Computed values

Compound & Symmetry & Theory & Remark & Result \\
\hline
Ni2ZrO4 & Pc & r²SCAN+U & the magnetic order is undecided & largest atomic moment 1.66 μB; magnetisation 0.13 T; lead of parallel spins over the best other order -93 meV per magnetic atom \\
NiSnO3 & R3c & r²SCAN+U & - & largest atomic moment 1.68 μB; magnetisation 0.00 T; lead of parallel spins over the best other order -17 meV per magnetic atom \\
U4Co3Ni & R3m & r2SCAN meta-GGA & - & largest atomic moment 1.26 μB; magnetisation 0.48 T; size of the spin polarisation at Fermi level 87 % \\
BaMn3Se4 & Cmcm & r2SCAN meta-GGA & - & largest atomic moment 4.43 μB; magnetisation 0.00 T; lead of parallel spins over the best other order -88 meV per magnetic atom \\
PdCrSe3 & P-31m & r²SCAN+rVV10 & - & largest atomic moment 2.80 μB; magnetisation 0.00 T; size of the spin polarisation at Fermi level 0.00 %; lead of parallel spins over the best other order -7 meV per magnetic atom \\
LiVSiO4 & Cmcm & r2SCAN meta-GGA & - & largest atomic moment 1.50 μB; magnetisation 0.00 T; lead of parallel spins over the best other order -56 meV per magnetic atom \\
CuRuO5 & I4/mmm & r²SCAN+rVV10 & - & largest atomic moment 0.60 μB; magnetisation 0.00 T; lead of parallel spins over the best other order -17 meV per magnetic atom \\
LiNb3V8In4 & Pm-3m & r2SCAN meta-GGA & - & largest atomic moment 2.28 μB; magnetisation 0.00 T; size of the spin polarisation at Fermi level 0.00 %; lead of parallel spins over the best other order -364.8 meV per magnetic atom \\